Simulation summary

[DFT-r2SCAN] SbNOF8 (space group P1): calculated density = 3.37 g/cm3, E_hull (compound itself excluded from the hull) = 7 meV per atom, cohesive energy per atom = 3.15 eV per atom
[r2SCAN+U] Li2NiO2 (space group P-3m1): calculated density = 4.18 g/cm3, E_hull (compound itself excluded from the hull) = 0 meV per atom
[r2SCAN+U] MgFeV₂O₇ (space group Cc, monoclinic): calculated density = 3.29 g/cm3, E_hull (compound itself excluded from the hull) = 16 meV per atom
[r2SCAN+rVV10] MgTe₉ (space group C2, monoclinic): calculated density = 5.87 g/cm3, E_hull (compound itself excluded from the hull) = 48 meV per atom, cohesive energy per atom = 2.60 eV per atom
[DFT-r2SCAN] Si4BC4P (space group R3m): calculated density = 3.17 g/cm3, E_hull (compound itself excluded from the hull) = 63 meV per atom, cohesive energy per atom = 6.14 eV per atom
[DFT-r2SCAN] WRu (space group P4/mmm): calculated density = 16.06 g/cm3, E_hull (compound itself excluded from the hull) = 120 meV per atom, cohesive energy per atom = 7.05 eV per atom, DOS at EF = 0.95 per eV per atom
[r2SCAN+rVV10] BaSbF₅ (space group P4/nmm, tetragonal): calculated density = 5.21 g/cm3, E_hull (compound itself excluded from the hull) = 25 meV per atom, cohesive energy per atom = 4.64 eV per atom
[rev-vdW-DF2] PF₃ (space group P6₃mc, hexagonal): calculated density = 2.02 g/cm3, E_hull (compound itself excluded from the hull) = 9 meV per atom
[r2SCAN+rVV10] SrGe₅(P₂Se₆)₃ (space group Pc, monoclinic): calculated density = 4.47 g/cm3, E_hull (compound itself excluded from the hull) = 50 meV per atom, cohesive energy per atom = 3.39 eV per atom
[DFT-r2SCAN] LiZrAs (space group P6₃/mmc, hexagonal): calculated density = 5.93 g/cm3, cohesive energy per atom = 4.20 eV per atom, DOS at EF = 0.316 per eV per atom
[DFT-r2SCAN] BeB₄ (space group Pnma, orthorhombic): calculated density = 2.10 g/cm3, E_hull (compound itself excluded from the hull) = 190 meV per atom, cohesive energy per atom = 5.60 eV per atom, DOS at EF = 0.03 per eV per atom; vs experiment: BeB4 (tetragonal): density 2.57 g/cm³ (300 K, pycnometric)
[DFT-PBEsol] Ca₃AuN (space group Pm3̄m, cubic): calculated density = 5.08 g/cm3, E_hull (compound itself excluded from the hull) = 30 meV per atom, DOS at EF = 0.49 per eV per atom
[r2SCAN+U] Fe2Mo3O8 (space group P63mc): calculated density = 5.98 g/cm3; vs experiment: density 6.02 g/cm³ (kamiokite, X-ray density from cell)
[r2SCAN+rVV10] Sb₄O₅Cl₂ (space group P2₁/c, monoclinic): calculated density = 4.98 g/cm3, E_hull (compound itself excluded from the hull) = -5 meV per atom, cohesive energy per atom = 3.95 eV per atom; vs experiment: density 5.01 g/cm³
[r2SCAN+U] Hf3V4O16 (space group P-1): calculated density = 4.98 g/cm3, E_hull (compound itself excluded from the hull) = 65 meV per atom
[DFT-r2SCAN] Re₃Al₂B (space group P4₁32, cubic): calculated density = 13.22 g/cm3, E_hull (compound itself excluded from the hull) = 295 meV per atom, cohesive energy per atom = 6.08 eV per atom, DOS at EF = 0.86 per eV per atom
[DFT-r2SCAN] Ba₄SrCo₂N₄ (space group P2₁/c, monoclinic): calculated density = 5.12 g/cm3, E_hull (compound itself excluded from the hull) = 14 meV per atom, cohesive energy per atom = 4.10 eV per atom
[r2SCAN+rVV10] Sr4PtAs2 (space group I-42d): calculated density = 5.68 g/cm3, E_hull (compound itself excluded from the hull) = 19 meV per atom, cohesive energy per atom = 4.05 eV per atom
[DFT-r2SCAN] K₄TaNb₃(BO₃)₈ (space group R3̄, rhombohedral), NSP calculation: calculated density = 3.60 g/cm3, cohesive energy per atom = 6.41 eV per atom
[r2SCAN+rVV10] LiLuZn₂Te₄ (space group R3m, rhombohedral): calculated density = 5.89 g/cm3, E_hull (compound itself excluded from the hull) = 35 meV per atom, cohesive energy per atom = 3.41 eV per atom
[DFT-r2SCAN] RuOsGa2Al2 (space group P4mm): calculated density = 9.66 g/cm3, E_hull (compound itself excluded from the hull) = 53 meV per atom, cohesive energy per atom = 5.03 eV per atom, DOS at EF = 0.02 per eV per atom
[r2SCAN+rVV10] GaAl₇Sb₈ (space group F4̄3m, cubic): calculated density = 4.40 g/cm3, E_hull (compound itself excluded from the hull) = 1 meV per atom, cohesive energy per atom = 3.46 eV per atom
[DFT-r2SCAN] layered perovskite Sr2MoO4 (space group I4/mmm): calculated density = 5.61 g/cm3, E_hull (compound itself excluded from the hull) = -7 meV per atom, cohesive energy per atom = 5.69 eV per atom, DOS at EF = 0.14 per eV per atom
[DFT-r2SCAN] Na2Cd3SnO6 (space group Fddd): calculated density = 6.60 g/cm3, E_hull (compound itself excluded from the hull) = 10 meV per atom, cohesive energy per atom = 3.72 eV per atom